HSE06 hybrid DFT gives Hf2PdAu3 (space group #99) a mean atomic volume of 18.0 A^3/atom.